With r2SCAN+rVV10, we obtain for the reaction [C4H9S]* + Ru(EtCp)(NC4H4) → EtCp* + [C4H9S]Ru(NC4H4) (Ru(EtCp)(NC4H4) = (ethylcyclopentadienyl)(pyrrolyl)ruthenium) at a full inhibitor layer of butanethiol (bound by BuSH → C4H9S* + ½ H2; 5.6 per nm²), less one molecule per cell, on clean (100)-oriented TiN surface (A = 1.78 nm² per cell) (remark: not checked against measurements; from a constrained structure, not a true saddle; its electronic state is in doubt; the reference layer relaxed to a lower form) a transition-state energy relative to the separated reactants of 4.07 eV and an activation barrier relative to the adsorbed state of 4.63 eV.
With transition-state theory on r2SCAN+rVV10, we obtain for the reaction O-H* + HfCl4 → O-HfCl3* + HCl at a full inhibitor layer of (dimethylamino)trimethylsilane (bound by SiMe3(NMe2) + H* → SiC3H9* + C2H7N; 3.1 per nm²), less one molecule per cell, on monoclinic HfO2(-111) hydroxylated to 2.3 OH/nm² at terminal sites and 2.3 OH/nm² at bridging sites (cell footprint 1.31 nm², gas pressure set to 10 Pa) (remark: not checked against measurements; from a constrained structure, not a true saddle; the reference layer relaxed to a lower form; with estimated vibrations) a log10 of net reaction events per site per second at 150 °C, disregarding competing reactions of -3.0, a log10 of net reaction events per site per second at 250 °C, disregarding competing reactions of 0.2 and a log10 of net reaction events per site per second at 350 °C, disregarding competing reactions of 2.3.
With transition-state theory on r2SCAN+rVV10, we obtain for the reaction Mo(PhEt)2 → Mo(PhEt)* + PhEt (Mo(PhEt)2 = bis(ethylbenzene)molybdenum) on (101)-oriented α-cristobalite SiO2 capped with 4.9 Cl atoms per nm² of surface (cell footprint 1.63 nm², gas pressure set to 10 Pa) (remark: this method missed its lab check on sticking probabilities; a higher saddle may lie on the way; a lower path may exist; an upper limit) a log10 of net reaction events per site per second at 150 °C, disregarding competing reactions of -24.6, a log10 of net reaction events per site per second at 250 °C, disregarding competing reactions of -20.0, a log10 of net reaction events per site per second at 350 °C, disregarding competing reactions of -16.9 and a log10 of net reaction events per site per second at 450 °C, disregarding competing reactions of -14.6.
Calculations on the reaction HfCl4 → HfCl4* (between the inhibitors) at a full inhibitor layer of 3-hexyne (bound by hexyne → C6H9* + ½ H2; 3.2 per nm²), less one molecule per cell, on distorted bare cubic TaN(100) surface (cell footprint 1.54 nm², gas pressure set to 10 Pa) with transition-state theory on rev-vdW-DF2//r2SCAN+rVV10 (remark: not checked against measurements; from a constrained structure, not a true saddle; its electronic state is in doubt; the ideal slab's distortion is peculiar to this cell; the top may be a constrained point on the way into the layer; with estimated vibrations) yield an Arrhenius activation energy of the surface reaction starting from the adsorbed state at 250 °C of 0.75 eV, a log10 of the rate constant from the adsorbed state in s⁻¹ at 250 °C of 6.3, a log10 of the rate constant of the reverse reaction in s⁻¹ at 250 °C of -12.7 and a lg of the reactive collision probability at the surface at 250 °C of -3.7.
With r2SCAN+rVV10, we obtain for the reaction Ru(PhEt)(Et-chd) → Ru(Et-chd)* + PhEt* (Ru(PhEt)(Et-chd) = (1-ethyl-1,4-cyclohexadiene)(ethylbenzene)ruthenium) at a full inhibitor layer of 3-hexyne (bound by hexyne → C6H9* + ½ H2; 2.7 per nm²), less one molecule per cell, on bare copper(111) (A = 1.48 nm² per cell) (remark: not checked against measurements; the inhibitors move aside, over an unknown barrier) a reaction energy before product desorption, relative to the separated reactants of -0.38 eV.
Calculations on H2 adsorbed on Si(100)-(2×1), with one H on each dimer atom, carrying the product of Mo(cht)(CO)3 → Mo(cht)(CO)2* + CO (A = 1.18 nm² per cell) with transition-state theory on r2SCAN+rVV10 (remark: not checked against measurements) yield a log₁₀ of the Arrhenius prefactor for desorption of the intact molecule, in s⁻¹, at 250 °C of 12.2, a base-10 logarithm of the rate constant for desorption of the intact molecule in s⁻¹ at 150 °C of 12.6, a base-10 logarithm of the rate constant for desorption of the intact molecule in s⁻¹ at 250 °C of 12.5, a base-10 logarithm of the rate constant for desorption of the intact molecule in s⁻¹ at 350 °C of 12.4 and a base-10 logarithm of the rate constant for desorption of the intact molecule in s⁻¹ at 450 °C of 12.4.
With rev-vdW-DF2//r2SCAN+rVV10, we obtain for the reaction [C2H3O2]* + MoO2Cl2 → Cl* + [C2H3O2]MoO2Cl* at a full inhibitor layer of acetic acid (bound by AcOH + OH* → C2H3O2* + H2O; 4.1 per nm²) on amorphous MoO3 with 4.1 × 10¹⁴ OH/cm² (model of Mo native oxide) (A = 1.46 nm² per cell) (remark: not checked against measurements; a structure isn't fully relaxed; from a constrained structure, not a true saddle; one patch of a glass that a learned potential made; the reference layer relaxed to a lower form) a transition-state energy relative to the separated reactants of 0.28 eV and an activation barrier relative to the adsorbed state of 0.88 eV.
With transition-state theory on rev-vdW-DF2//r2SCAN+rVV10, we obtain for MoO2Cl2 adsorbed on a full inhibitor layer of butanethiol (bound by BuSH → C4H9S* + ½ H2; 5.9 per nm²), less one molecule per cell, on bare molybdenum(110) (A = 1.54 nm² per cell) (remark: not checked against measurements; it binds more strongly between the inhibitors; the adsorbed precursor is ionized, so this holds only at about one per cell; with estimated vibrations) an Arrhenius activation energy for molecular desorption (400 °C) of 0.60 eV, a base-10 logarithm of the rate constant for desorption of the intact molecule in s⁻¹ at 250 °C of 10.6, a base-10 logarithm of the rate constant for desorption of the intact molecule in s⁻¹ at 400 °C of 11.9 and a base-10 logarithm of the rate constant for desorption of the intact molecule in s⁻¹ at 550 °C of 12.7.